Simulation summary

NiSbTe in #198
functional: LDA
remark: doubtful: it includes the strain energy of another functional's geometry
formation energy: -0.25 eV/atom

Ir4Ta4Sr3Ba in #107
functional: r²SCAN-L
remark: doubtful: it includes the strain energy of another functional's geometry
formation energy: -0.40 eV/atom

AuAgBa2As2 in #187
functional: PET-OMat-S (machine-learned potential)
formation energy: -0.86 eV/atom

ordered PbSe0.375Te0.625 in #10
functional: r2SCAN
formation energy: -0.56 eV/atom

Pb5STe4 in C2/m
functional: r²SCAN-L
remark: doubtful: it includes the strain energy of another functional's geometry
formation energy: -0.53 eV/atom

Hf8Ni6CuAu in Cm
functional: r2SCAN
formation energy: -0.44 eV/atom

Sn3CuO4 in #107
functional: LDA
remark: doubtful: it includes the strain energy of another functional's geometry
formation energy: -1.24 eV/atom

Ga2ZnSr in #63
functional: HSE06
remark: doubtful: it includes the strain energy of another functional's geometry
formation energy: -0.33 eV/atom

AlGa4N2P3 in #160
functional: PBEsol
formation energy: -0.30 eV/atom

ScZrBi in P4/nmm
functional: r²SCAN+SOC
formation energy: -0.57 eV/atom

Zr4CoPd in P4/mcc
functional: HSE06
remark: doubtful: it includes the strain energy of another functional's geometry
formation energy: -0.29 eV/atom

Zn3SrHg4O8 in #166
functional: r²SCAN+D3(BJ)
formation energy: -1.14 eV/atom

AuY5Te4 in #87
functional: rMS-RPBEl
remark: doubtful: it includes the strain energy of another functional's geometry
formation energy: -1.31 eV/atom

InPd4Bi3 in Imm2
functional: r²SCAN+SOC
remark: doubtful: it includes the strain energy of another functional's geometry
formation energy: -0.30 eV/atom

Mo2ZrHfSi2 in #31
functional: SCAN+rVV10
remark: doubtful: it includes the strain energy of another functional's geometry
formation energy: -0.73 eV/atom

Co5Mo2Cr in #65
functional: optB88-vdW
remark: doubtful: it includes the strain energy of another functional's geometry
formation energy: 0.01 eV/atom

Hg4MgSTe4 in #119
functional: PBEsol
formation energy: -0.27 eV/atom

PdNiCo8Fe3 in #8
functional: PBEsol
formation energy: 0.03 eV/atom

Zn2Ag2Ba in #139
functional: HSE06
remark: doubtful: it includes the strain energy of another functional's geometry
formation energy: -0.18 eV/atom

CsRbMg4Hg4As6 in Fmmm
functional: LDA
remark: doubtful: it includes the strain energy of another functional's geometry
formation energy: -0.44 eV/atom

Hf9Mg2CaN3 in #164
functional: SevenNet-0 (machine-learned potential)
formation energy: -0.74 eV/atom

AlCrLa3S7 in #173
functional: r²SCAN+rVV10
formation energy: -2.11 eV/atom

GeSiC3 in #44
functional: MS2
remark: doubtful: it includes the strain energy of another functional's geometry
formation energy: 0.51 eV/atom

Bi3Ga2AlCs3H3 in #146
functional: HSE06
formation energy: -0.32 eV/atom